Relaxed structures from a DFT study of the reaction O-Ni(C5H5)* + H2O → O-Ni(OH)* + CpH (co-reactant's ligand exchange; following O-H* + NiCp2 → O-Ni(C5H5)* + CpH; the grafted Ni is bonded to one O of the surface) on α-cristobalite SiO2(101) with 4.9 single silanols per nm²

They can include metastable forms and reference structures, such as a clean host or a free molecule. Learned potentials proposed many of the starting structures, and made any amorphous part.

A slab (C5H22NiO65Si32), relaxed in r2SCAN+rVV10 with the first 40 atoms held:
125
Lattice="12.8567 0 0 -2.0524 12.6918 0 0 0 25" pbc="T T F"
H 7.08 2.814 6
H 3.353 5.987 6
H -0.375 9.16 6
H 8.755 12.333 6
H 1.73 0.184 6.474
H 10.859 3.357 6.474
H 7.132 6.53 6.474
H 3.405 9.703 6.474
O 5.86 1.102 7.332
O 2.133 4.275 7.332
O 11.262 7.448 7.332
O 7.535 10.621 7.332
Si 6.589 2.542 7.355
Si 2.862 5.715 7.355
Si -0.866 8.888 7.355
Si 8.264 12.061 7.355
Si 2.254 0.294 7.843
O 9.266 0.518 7.774
Si 11.383 3.467 7.843
O 5.539 3.691 7.774
Si 7.656 6.64 7.843
O 1.812 6.864 7.774
Si 3.929 9.813 7.843
O 10.942 10.037 7.774
O 0 2.816 7.898
O 9.129 5.989 7.898
O 5.402 9.162 7.898
O 1.675 12.335 7.898
Si 5.232 0.017 8.345
O 2.383 1.84 8.29
Si 1.505 3.19 8.345
O 11.512 5.013 8.29
Si 10.634 6.363 8.345
O 7.785 8.186 8.29
Si 6.907 9.536 8.345
O 4.058 11.358 8.29
O 7.806 2.577 8.414
O 4.078 5.75 8.414
O 0.351 8.923 8.414
O 9.48 12.096 8.414
Si 1.641 8.064 8.845
Si 9.105 1.718 8.856
O 10.408 2.674 8.864
Si 5.378 4.897 8.864
O 6.685 5.845 8.863
O 2.954 9.008 8.868
Si 10.782 11.239 8.85
O -0.776 12.197 8.863
O 5.268 0.628 9.839
O 1.531 3.82 9.828
O 10.645 6.997 9.828
O 6.981 10.153 9.828
O 1.339 7.49 10.322
O 10.613 10.661 10.349
O 8.91 1.151 10.356
O 5.188 4.404 10.396
O 0.051 2.144 11.22
O 9.235 5.293 11.249
O 5.487 8.476 11.194
Si 6.275 9.897 11.249
O 1.741 11.642 11.231
Si 4.616 0.35 11.288
Si 0.855 3.551 11.263
Si 9.997 6.723 11.273
O 5.25 11.103 11.523
O 3.616 1.576 11.626
O -0.162 4.754 11.609
O 8.963 7.909 11.643
Si 1.884 7.653 11.832
Si 9.345 1.319 11.906
O 3.357 7.006 11.891
Si 11.076 10.874 11.886
Si 5.621 4.59 11.951
O 10.837 0.745 12.152
O 7.104 4.008 12.192
O 2.049 9.206 12.249
O -0.318 10.258 12.168
O 9.423 2.879 12.332
Si 4.831 7.503 12.314
O -1.682 12.438 12.27
O 5.745 0.296 12.44
Si 12.386 1.119 12.368
O 2.009 3.537 12.394
Si 8.668 4.301 12.41
O 5.686 6.139 12.442
O 11.164 6.757 12.391
O 7.409 9.88 12.409
Si 1.243 10.604 12.379
O 8.318 0.488 12.828
Si 3.347 2.7 12.758
Si -0.387 5.877 12.755
O 0.892 6.863 12.837
Si 8.764 9.069 12.753
O 10.003 10.099 12.812
Si 5.029 12.111 12.793
O 4.585 3.735 12.855
O 4.798 8.324 13.728
H 4.597 9.285 13.685
O -0.246 1.815 13.83
O 1.515 11.264 13.844
O 8.921 5.021 13.854
O 4.824 11.227 14.105
H 0.657 1.768 14.173
O 3.007 1.978 14.18
H 9.832 4.993 14.181
O -0.747 5.156 14.171
O 8.586 8.395 14.234
H 2.433 11.22 14.153
H 3.373 1.098 14.32
H -0.402 4.268 14.315
H 8.639 7.432 14.281
H 10.143 0.545 15.093
H 5.799 8.834 15.071
H 7.279 9.132 15.306
H 7.598 1.379 15.373
O 6.392 9.358 15.646
Ni 6.01 11.306 15.606
C 9.448 0.223 15.853
C 8.098 0.66 16.005
C 7.62 11.927 16.833
H 8.524 11.35 16.958
C 7.525 0.011 17.145
H 6.521 0.149 17.514
C 6.433 11.803 17.639
H 6.298 11.105 18.451

A slab (C5H22NiO65Si32, net moment 2 μB), relaxed in r2SCAN+rVV10 with the first 40 atoms held:
125
Lattice="12.8567 0 0 -2.0524 12.6918 0 0 0 25" pbc="T T F"
H 7.08 2.814 6
H 3.353 5.987 6
H -0.375 9.16 6
H 8.755 12.333 6
H 1.73 0.184 6.474
H 10.859 3.357 6.474
H 7.132 6.53 6.474
H 3.405 9.703 6.474
O 5.86 1.102 7.332
O 2.133 4.275 7.332
O 11.262 7.448 7.332
O 7.535 10.621 7.332
Si 6.589 2.542 7.355
Si 2.862 5.715 7.355
Si -0.866 8.888 7.355
Si 8.264 12.061 7.355
Si 2.254 0.294 7.843
O 9.266 0.518 7.774
Si 11.383 3.467 7.843
O 5.539 3.691 7.774
Si 7.656 6.64 7.843
O 1.812 6.864 7.774
Si 3.929 9.813 7.843
O 10.942 10.037 7.774
O 0 2.816 7.898
O 9.129 5.989 7.898
O 5.402 9.162 7.898
O 1.675 12.335 7.898
Si 5.232 0.017 8.345
O 2.383 1.84 8.29
Si 1.505 3.19 8.345
O 11.512 5.013 8.29
Si 10.634 6.363 8.345
O 7.785 8.186 8.29
Si 6.907 9.536 8.345
O 4.058 11.358 8.29
O 7.806 2.577 8.414
O 4.078 5.75 8.414
O 0.351 8.923 8.414
O 9.48 12.096 8.414
Si 1.642 8.064 8.846
Si 10.782 11.239 8.85
Si 9.105 1.718 8.856
O 10.408 2.674 8.863
Si 5.378 4.897 8.864
O 6.685 5.845 8.863
O 2.954 9.009 8.868
O -0.776 12.197 8.863
O 5.267 0.626 9.84
O 1.529 3.821 9.828
O 10.647 6.999 9.827
O 6.98 10.152 9.829
O 1.344 7.49 10.324
O 10.606 10.659 10.347
O 8.914 1.152 10.355
O 5.188 4.402 10.395
O 0.05 2.147 11.22
O 9.23 5.298 11.245
O 5.483 8.48 11.198
O 1.734 11.643 11.231
Si 4.611 0.349 11.288
Si 0.853 3.553 11.262
Si 9.995 6.727 11.271
Si 6.275 9.899 11.252
O 5.254 11.109 11.526
O 3.613 1.578 11.625
O -0.164 4.757 11.608
O 8.962 7.915 11.634
Si 1.885 7.655 11.835
Si 9.347 1.325 11.906
Si 5.622 4.589 11.95
O 3.357 7.009 11.903
Si 11.07 10.872 11.883
O 10.837 0.747 12.156
O 7.104 4.005 12.19
O -0.325 10.253 12.16
O 9.429 2.886 12.327
Si 4.834 7.504 12.321
O 2.045 9.209 12.251
O -1.683 12.437 12.263
O 5.736 0.292 12.444
Si 12.388 1.119 12.368
O 2.008 3.541 12.393
Si 8.667 4.305 12.407
O 5.689 6.138 12.436
O 11.161 6.759 12.39
O 7.407 9.878 12.414
Si 1.233 10.603 12.375
O 8.313 0.501 12.824
Si 3.345 2.703 12.757
Si -0.39 5.879 12.754
O 0.889 6.865 12.837
Si 8.763 9.066 12.755
O 9.997 10.102 12.814
Si 5.028 12.119 12.793
O 4.585 3.736 12.854
O 4.814 8.317 13.739
H 4.631 9.28 13.702
O -0.24 1.809 13.831
O 1.491 11.266 13.843
O 8.92 5.025 13.851
O 4.854 11.241 14.113
H 0.665 1.767 14.169
O 3.001 1.982 14.178
H 9.83 4.997 14.179
O -0.752 5.16 14.17
O 8.597 8.379 14.23
H 2.404 11.22 14.162
H 3.372 1.105 14.324
H -0.4 4.276 14.322
H 8.641 7.415 14.265
H 10.293 0.491 15.008
H 5.828 8.812 15.119
H 7.865 1.57 15.43
H 7.299 9.105 15.378
Ni 6.067 11.373 15.606
O 6.409 9.344 15.695
C 9.609 0.226 15.801
C 8.33 0.802 16.029
C 7.777 11.92 16.79
H 8.653 11.295 16.873
C 7.749 0.138 17.14
H 6.765 0.321 17.544
C 6.625 11.859 17.615
H 6.464 11.175 18.433

A slab (C5H22NiO65Si32), relaxed in r2SCAN+rVV10 with the first 40 atoms held:
125
Lattice="12.8567 0 0 -2.0524 12.6918 0 0 0 25" pbc="T T F"
H 7.08 2.814 6
H 3.353 5.987 6
H -0.375 9.16 6
H 8.755 12.333 6
H 1.73 0.184 6.474
H 10.859 3.357 6.474
H 7.132 6.53 6.474
H 3.405 9.703 6.474
O 5.86 1.102 7.332
O 2.133 4.275 7.332
O 11.262 7.448 7.332
O 7.535 10.621 7.332
Si 6.589 2.542 7.355
Si 2.862 5.715 7.355
Si -0.866 8.888 7.355
Si 8.264 12.061 7.355
Si 2.254 0.294 7.843
O 9.266 0.518 7.774
Si 11.383 3.467 7.843
O 5.539 3.691 7.774
Si 7.656 6.64 7.843
O 1.812 6.864 7.774
Si 3.929 9.813 7.843
O 10.942 10.037 7.774
O 0 2.816 7.898
O 9.129 5.989 7.898
O 5.402 9.162 7.898
O 1.675 12.335 7.898
Si 5.232 0.017 8.345
O 2.383 1.84 8.29
Si 1.505 3.19 8.345
O 11.512 5.013 8.29
Si 10.634 6.363 8.345
O 7.785 8.186 8.29
Si 6.907 9.536 8.345
O 4.058 11.358 8.29
O 7.806 2.577 8.414
O 4.078 5.75 8.414
O 0.351 8.923 8.414
O 9.48 12.096 8.414
Si 5.379 4.891 8.847
Si 1.651 8.064 8.849
Si 9.104 1.718 8.861
O 10.407 2.674 8.863
O 6.677 5.852 8.863
O 2.952 9.02 8.864
Si 10.786 11.238 8.86
O -0.776 12.201 8.862
O 5.212 0.707 9.791
O 1.517 3.841 9.821
O 10.66 7.013 9.818
O 6.887 10.181 9.827
O 5.199 4.294 10.337
O 1.465 7.465 10.339
O 8.915 1.161 10.369
O 10.659 10.671 10.373
Si 4.559 0.527 11.246
O 9.139 5.416 11.243
Si 9.955 6.815 11.249
O 0.007 2.24 11.253
Si 0.816 3.643 11.254
O 5.394 8.649 11.347
Si 6.218 10.049 11.291
O 1.743 11.789 11.304
O 8.965 8.057 11.538
O 3.523 1.732 11.556
O -0.186 4.874 11.555
O 5.254 11.297 11.603
Si 9.357 1.407 11.913
Si 5.647 4.57 11.867
Si 1.908 7.726 11.874
Si -1.767 10.93 11.92
O 5.769 6.157 12.141
O 10.827 0.801 12.193
O 9.492 2.988 12.234
O 7.109 3.974 12.188
O 3.369 7.113 12.187
O 2.037 9.301 12.175
O -1.703 12.507 12.249
O 5.757 0.645 12.307
O -0.293 10.38 12.285
Si 12.375 1.188 12.393
O 1.958 3.674 12.403
Si 8.659 4.359 12.383
O 11.1 6.831 12.395
Si 4.918 7.501 12.38
O 7.417 10.036 12.383
Si 1.283 10.708 12.428
Si 3.302 2.832 12.726
Si -0.427 5.97 12.726
Si 8.731 9.155 12.708
O 4.563 3.842 12.823
O 0.835 6.979 12.83
O 10.009 10.14 12.839
Si 4.946 12.392 12.787
O 8.31 0.667 12.895
O 8.916 5.039 13.845
O -0.228 1.864 13.856
O 5.159 8.015 13.92
O 1.709 11.267 13.898
H 2.671 11.508 13.974
O 2.971 2.107 14.147
O -0.77 5.219 14.131
O 8.376 8.378 14.101
O 4.424 11.704 14.116
H 0.681 1.812 14.184
H 9.83 5.003 14.161
H 8.739 7.492 14.217
H 6.08 8.204 14.16
H -0.38 4.351 14.283
H 3.512 1.36 14.417
H 7.892 11.477 14.858
H 4.127 8.913 15.021
H 2.968 9.922 15.235
O 3.766 9.569 15.657
Ni 5.183 10.988 15.663
C 7.266 11.398 15.735
H 8.509 0.788 15.918
H 7.423 9.259 16.307
C 6.5 12.474 16.308
C 7.01 10.238 16.488
C 5.807 11.984 17.44
C 6.071 10.59 17.513
H 5.149 12.546 18.084
H 5.636 9.904 18.225

A slab (C5H22NiO65Si32, net moment 2 μB), relaxed in r2SCAN+rVV10 with the first 40 atoms held:
125
Lattice="12.8567 0 0 -2.0524 12.6918 0 0 0 25" pbc="T T F"
H 7.08 2.814 6
H 3.353 5.987 6
H -0.375 9.16 6
H 8.755 12.333 6
H 1.73 0.184 6.474
H 10.859 3.357 6.474
H 7.132 6.53 6.474
H 3.405 9.703 6.474
O 5.86 1.102 7.332
O 2.133 4.275 7.332
O 11.262 7.448 7.332
O 7.535 10.621 7.332
Si 6.589 2.542 7.355
Si 2.862 5.715 7.355
Si -0.866 8.888 7.355
Si 8.264 12.061 7.355
Si 2.254 0.294 7.843
O 9.266 0.518 7.774
Si 11.383 3.467 7.843
O 5.539 3.691 7.774
Si 7.656 6.64 7.843
O 1.812 6.864 7.774
Si 3.929 9.813 7.843
O 10.942 10.037 7.774
O 0 2.816 7.898
O 9.129 5.989 7.898
O 5.402 9.162 7.898
O 1.675 12.335 7.898
Si 5.232 0.017 8.345
O 2.383 1.84 8.29
Si 1.505 3.19 8.345
O 11.512 5.013 8.29
Si 10.634 6.363 8.345
O 7.785 8.186 8.29
Si 6.907 9.536 8.345
O 4.058 11.358 8.29
O 7.806 2.577 8.414
O 4.078 5.75 8.414
O 0.351 8.923 8.414
O 9.48 12.096 8.414
Si 5.379 4.891 8.848
Si 1.651 8.064 8.849
Si 9.104 1.718 8.86
O 10.407 2.674 8.862
O 6.677 5.851 8.863
O 2.952 9.02 8.864
Si 10.785 11.238 8.86
O -0.776 12.2 8.862
O 5.215 0.703 9.795
O 1.515 3.841 9.821
O 10.657 7.014 9.818
O 6.89 10.177 9.827
O 5.199 4.295 10.338
O 1.465 7.463 10.338
O 8.916 1.162 10.367
O 10.656 10.671 10.373
Si 4.554 0.526 11.247
O 9.132 5.422 11.244
Si 9.95 6.819 11.248
O 0.002 2.244 11.253
Si 0.813 3.646 11.254
O 5.385 8.652 11.347
Si 6.213 10.05 11.287
O 1.729 11.792 11.299
O 8.962 8.063 11.538
O 3.523 1.735 11.552
O -0.188 4.879 11.554
O 5.252 11.304 11.582
Si 9.354 1.411 11.911
Si 5.644 4.574 11.869
Si 1.904 7.728 11.873
Si 11.083 10.933 11.92
O 5.764 6.161 12.141
O 10.823 0.806 12.197
O 9.489 2.992 12.23
O 7.104 3.978 12.192
O 3.365 7.118 12.193
O 2.031 9.304 12.167
O -1.708 12.511 12.246
O 5.744 0.632 12.32
O -0.302 10.381 12.288
Si 12.371 1.192 12.394
O 1.955 3.676 12.402
Si 8.655 4.363 12.384
O 11.095 6.834 12.394
Si 4.914 7.506 12.386
O 7.406 10.038 12.387
Si 1.275 10.709 12.423
Si 3.299 2.834 12.724
Si -0.431 5.974 12.725
Si 8.723 9.16 12.708
O 4.558 3.846 12.823
O 0.829 6.984 12.83
O 10 10.147 12.84
Si 4.947 12.388 12.777
O 8.302 0.673 12.888
O 8.916 5.041 13.846
O -0.228 1.866 13.857
O 5.159 8.02 13.923
O 1.704 11.269 13.892
H 2.67 11.478 13.969
O 2.967 2.104 14.142
O -0.775 5.222 14.129
O 8.369 8.384 14.101
O 4.46 11.659 14.1
H 0.682 1.817 14.181
H 9.831 5.005 14.159
H 8.744 7.504 14.225
H 6.083 8.185 14.166
H -0.381 4.356 14.285
H 3.499 1.345 14.401
H 8.033 11.382 14.988
H 4.083 8.894 15.081
H 2.922 9.892 15.283
O 3.721 9.552 15.71
Ni 5.242 11.005 15.67
C 7.373 11.338 15.842
H 8.788 0.763 16.068
H 7.354 9.161 16.348
C 6.693 12.434 16.415
C 6.989 10.156 16.548
C 5.876 11.939 17.476
C 6.084 10.537 17.573
H 5.221 12.526 18.1
H 5.587 9.871 18.26

A slab (C5H22NiO65Si32), relaxed in r2SCAN+rVV10 with the first 40 atoms held:
125
Lattice="12.8567 0 0 -2.0524 12.6918 0 0 0 25" pbc="T T F"
H 7.08 2.814 6
H 3.353 5.987 6
H -0.375 9.16 6
H 8.755 12.333 6
H 1.73 0.184 6.474
H 10.859 3.357 6.474
H 7.132 6.53 6.474
H 3.405 9.703 6.474
O 5.86 1.102 7.332
O 2.133 4.275 7.332
O 11.262 7.448 7.332
O 7.535 10.621 7.332
Si 6.589 2.542 7.355
Si 2.862 5.715 7.355
Si -0.866 8.888 7.355
Si 8.264 12.061 7.355
Si 2.254 0.294 7.843
O 9.266 0.518 7.774
Si 11.383 3.467 7.843
O 5.539 3.691 7.774
Si 7.656 6.64 7.843
O 1.812 6.864 7.774
Si 3.929 9.813 7.843
O 10.942 10.037 7.774
O 0 2.816 7.898
O 9.129 5.989 7.898
O 5.402 9.162 7.898
O 1.675 12.335 7.898
Si 5.232 0.017 8.345
O 2.383 1.84 8.29
Si 1.505 3.19 8.345
O 11.512 5.013 8.29
Si 10.634 6.363 8.345
O 7.785 8.186 8.29
Si 6.907 9.536 8.345
O 4.058 11.358 8.29
O 7.806 2.577 8.414
O 4.078 5.75 8.414
O 0.351 8.923 8.414
O 9.48 12.096 8.414
Si 5.379 4.891 8.848
Si 10.776 11.238 8.849
Si 9.107 1.72 8.856
O 10.408 2.677 8.861
O 6.678 5.85 8.863
Si 1.651 8.066 8.854
O 2.953 9.021 8.865
O -0.773 12.188 8.867
O 5.229 0.642 9.826
O 1.537 3.839 9.821
O 10.688 7.019 9.813
O 6.894 10.167 9.832
O 5.199 4.291 10.337
O 10.543 10.667 10.343
O 8.942 1.162 10.361
O 1.47 7.503 10.362
O 0.136 2.148 11.246
O 9.186 5.373 11.191
Si 9.99 6.776 11.238
Si 4.629 0.46 11.308
Si 0.878 3.586 11.266
Si 6.244 10.019 11.304
O 5.414 8.621 11.351
O 1.79 11.733 11.396
O 8.979 7.993 11.545
O 3.594 1.672 11.605
O -0.166 4.776 11.596
O 5.301 11.271 11.643
Si 9.43 1.402 11.891
Si 5.686 4.546 11.859
Si 1.924 7.695 11.905
Si 11.056 10.85 11.864
O -0.328 10.209 12.021
O 10.901 0.782 12.137
O 7.156 3.943 12.132
O 9.569 2.981 12.226
O 5.804 6.13 12.15
O 3.394 7.085 12.171
Si 8.702 4.334 12.344
O 2.03 9.253 12.325
O -1.658 12.406 12.272
O 5.817 0.567 12.378
Si 12.453 1.116 12.381
O 2.032 3.64 12.4
O 11.135 6.772 12.382
Si 4.943 7.471 12.385
O 7.446 9.976 12.392
Si 1.186 10.63 12.403
Si 3.368 2.795 12.749
Si -0.405 5.901 12.737
Si 8.746 9.081 12.72
O 4.629 3.806 12.835
O 0.865 6.898 12.836
O 10.03 10.064 12.845
Si 5.055 12.369 12.846
O 8.395 0.679 12.879
O -0.162 1.791 13.846
O 8.932 5.051 13.796
O 5.171 7.977 13.928
O 1.295 11.281 13.896
H 9.836 4.997 14.139
O 8.411 8.293 14.109
H 0.75 1.766 14.169
O 3.031 2.092 14.181
O -0.765 5.181 14.155
H 8.699 7.373 14.165
H 6.088 8.171 14.173
O 4.73 11.715 14.234
H -0.386 4.311 14.319
H 3.574 1.342 14.442
H 0.919 10.785 14.627
H 3.493 10.341 14.861
H 8.247 11.102 15.028
H 4.172 8.979 15.051
O 3.841 9.75 15.557
Ni 5.472 10.928 15.739
C 7.584 11.096 15.88
H 9.065 0.565 16.042
H 7.464 8.952 16.444
C 6.931 12.253 16.431
C 7.166 9.973 16.618
C 6.15 11.846 17.541
C 6.247 10.433 17.62
H 5.538 12.481 18.162
H 5.717 9.802 18.318

A slab (C5H22NiO65Si32, net moment 2 μB), relaxed in r2SCAN+rVV10 with the first 40 atoms held:
125
Lattice="12.8567 0 0 -2.0524 12.6918 0 0 0 25" pbc="T T F"
H 7.08 2.814 6
H 3.353 5.987 6
H -0.375 9.16 6
H 8.755 12.333 6
H 1.73 0.184 6.474
H 10.859 3.357 6.474
H 7.132 6.53 6.474
H 3.405 9.703 6.474
O 5.86 1.102 7.332
O 2.133 4.275 7.332
O 11.262 7.448 7.332
O 7.535 10.621 7.332
Si 6.589 2.542 7.355
Si 2.862 5.715 7.355
Si -0.866 8.888 7.355
Si 8.264 12.061 7.355
Si 2.254 0.294 7.843
O 9.266 0.518 7.774
Si 11.383 3.467 7.843
O 5.539 3.691 7.774
Si 7.656 6.64 7.843
O 1.812 6.864 7.774
Si 3.929 9.813 7.843
O 10.942 10.037 7.774
O 0 2.816 7.898
O 9.129 5.989 7.898
O 5.402 9.162 7.898
O 1.675 12.335 7.898
Si 5.232 0.017 8.345
O 2.383 1.84 8.29
Si 1.505 3.19 8.345
O 11.512 5.013 8.29
Si 10.634 6.363 8.345
O 7.785 8.186 8.29
Si 6.907 9.536 8.345
O 4.058 11.358 8.29
O 7.806 2.577 8.414
O 4.078 5.75 8.414
O 0.351 8.923 8.414
O 9.48 12.096 8.414
Si 5.379 4.891 8.848
Si 10.776 11.238 8.85
Si 9.108 1.72 8.855
O 10.408 2.678 8.861
O 6.677 5.85 8.863
Si 1.651 8.066 8.854
O 2.953 9.021 8.865
O -0.773 12.188 8.867
O 5.231 0.639 9.829
O 1.534 3.84 9.821
O 10.681 7.021 9.813
O 6.901 10.163 9.833
O 5.2 4.29 10.337
O 10.545 10.669 10.344
O 8.943 1.163 10.36
O 1.467 7.504 10.361
O 0.122 2.158 11.247
O 9.173 5.385 11.197
Si 9.982 6.786 11.239
Si 4.618 0.46 11.307
Si 0.871 3.593 11.265
Si 6.239 10.022 11.299
O 5.403 8.628 11.352
O 1.767 11.739 11.386
O 8.975 8.006 11.546
O 3.592 1.679 11.6
O -0.17 4.786 11.591
O 5.299 11.285 11.609
Si 9.422 1.41 11.89
Si 5.68 4.551 11.861
Si 1.918 7.7 11.905
Si 11.05 10.858 11.868
O -0.336 10.215 12.037
O 10.891 0.789 12.147
O 7.148 3.949 12.142
O 5.796 6.136 12.146
O 9.562 2.99 12.221
O 3.388 7.09 12.173
Si 8.695 4.342 12.349
O 2.024 9.26 12.319
O -1.664 12.417 12.268
O 5.797 0.551 12.391
Si 12.444 1.124 12.383
O 2.024 3.644 12.399
O 11.128 6.78 12.382
Si 4.936 7.478 12.388
O 7.432 9.984 12.397
Si 1.181 10.636 12.404
Si 3.361 2.799 12.746
Si -0.412 5.908 12.735
Si 8.735 9.094 12.722
O 4.62 3.812 12.835
O 0.858 6.906 12.837
O 10.017 10.08 12.847
Si 5.053 12.363 12.825
O 8.376 0.692 12.87
O -0.166 1.799 13.848
O 8.931 5.051 13.803
O 5.162 7.981 13.93
O 1.313 11.294 13.892
H 9.837 5.001 14.139
O 8.4 8.308 14.112
H 0.747 1.776 14.167
O 3.023 2.09 14.174
O -0.773 5.185 14.15
H 8.703 7.393 14.179
H 6.08 8.161 14.18
O 4.772 11.652 14.198
H -0.392 4.315 14.314
H 3.547 1.32 14.419
H 1.028 10.765 14.642
H 3.476 10.334 14.829
H 4.077 8.96 15.105
H 8.347 11.035 15.216
O 3.733 9.749 15.565
Ni 5.498 10.949 15.751
C 7.641 11.045 16.033
H 9.273 0.522 16.286
H 7.358 8.873 16.472
C 7.052 12.196 16.602
C 7.095 9.897 16.683
C 6.136 11.768 17.609
C 6.183 10.351 17.674
H 5.516 12.41 18.217
H 5.587 9.726 18.321

A slab (C5H22NiO65Si32, net moment 2 μB), relaxed in r2SCAN+rVV10 with the first 40 atoms held:
125
Lattice="12.8567 0 0 -2.0524 12.6918 0 0 0 25" pbc="T T F"
H 7.08 2.814 6
H 3.353 5.987 6
H -0.375 9.16 6
H 8.755 12.333 6
H 1.73 0.184 6.474
H 10.859 3.357 6.474
H 7.132 6.53 6.474
H 3.405 9.703 6.474
O 5.86 1.102 7.332
O 2.133 4.275 7.332
O 11.262 7.448 7.332
O 7.535 10.621 7.332
Si 6.589 2.542 7.355
Si 2.862 5.715 7.355
Si -0.866 8.888 7.355
Si 8.264 12.061 7.355
Si 2.254 0.294 7.843
O 9.266 0.518 7.774
Si 11.383 3.467 7.843
O 5.539 3.691 7.774
Si 7.656 6.64 7.843
O 1.812 6.864 7.774
Si 3.929 9.813 7.843
O 10.942 10.037 7.774
O 0 2.816 7.898
O 9.129 5.989 7.898
O 5.402 9.162 7.898
O 1.675 12.335 7.898
Si 5.232 0.017 8.345
O 2.383 1.84 8.29
Si 1.505 3.19 8.345
O 11.512 5.013 8.29
Si 10.634 6.363 8.345
O 7.785 8.186 8.29
Si 6.907 9.536 8.345
O 4.058 11.358 8.29
O 7.806 2.577 8.414
O 4.078 5.75 8.414
O 0.351 8.923 8.414
O 9.48 12.096 8.414
Si 1.641 8.064 8.845
Si 10.782 11.239 8.85
Si 9.105 1.718 8.856
O 10.408 2.674 8.863
Si 5.378 4.897 8.864
O 6.685 5.845 8.863
O 2.954 9.009 8.868
O -0.776 12.197 8.863
O 5.267 0.626 9.84
O 1.53 3.821 9.828
O 10.647 6.999 9.827
O 6.98 10.152 9.829
O 1.343 7.49 10.323
O 10.607 10.659 10.348
O 8.913 1.152 10.355
O 5.188 4.402 10.395
O 0.052 2.145 11.22
O 9.233 5.296 11.246
O 5.485 8.479 11.198
O 1.736 11.641 11.231
Si 4.613 0.349 11.288
Si 0.855 3.552 11.262
Si 9.996 6.726 11.271
Si 6.275 9.898 11.252
O 5.253 11.106 11.529
O 3.613 1.576 11.626
O -0.163 4.755 11.61
O 8.963 7.913 11.635
Si 1.885 7.653 11.834
Si 9.348 1.324 11.906
Si 5.623 4.587 11.949
O 3.358 7.007 11.899
Si 11.071 10.871 11.884
O 10.839 0.746 12.153
O 7.106 4.005 12.188
O -0.323 10.252 12.16
O 9.43 2.885 12.328
Si 4.834 7.502 12.319
O 2.047 9.208 12.25
O -1.682 12.436 12.265
O 5.738 0.292 12.444
Si 12.389 1.118 12.367
O 2.01 3.54 12.393
Si 8.669 4.303 12.406
O 5.689 6.136 12.437
O 11.163 6.758 12.39
O 7.408 9.877 12.414
Si 1.235 10.602 12.376
O 8.315 0.498 12.824
Si 3.346 2.702 12.757
Si -0.389 5.878 12.755
O 0.891 6.864 12.837
Si 8.764 9.064 12.756
O 9.999 10.1 12.814
Si 5.029 12.119 12.795
O 4.587 3.735 12.853
O 4.812 8.314 13.737
H 4.625 9.277 13.7
O -0.241 1.809 13.83
O 1.494 11.263 13.843
O 8.92 5.024 13.851
O 4.853 11.243 14.115
H 0.663 1.765 14.171
O 3.002 1.983 14.179
H 9.83 4.996 14.179
O -0.751 5.16 14.171
O 8.598 8.378 14.23
H 2.408 11.219 14.16
H 3.375 1.107 14.327
H -0.399 4.276 14.323
H 8.643 7.414 14.266
H 10.334 0.439 15.011
H 5.824 8.807 15.114
H 7.928 1.571 15.418
H 7.296 9.098 15.376
Ni 6.069 11.367 15.605
O 6.406 9.337 15.692
C 9.641 0.191 15.801
C 8.373 0.796 16.022
C 7.784 11.886 16.796
H 8.646 11.242 16.886
C 7.775 0.151 17.133
H 6.794 0.357 17.534
C 6.626 11.852 17.615
H 6.447 11.175 18.436
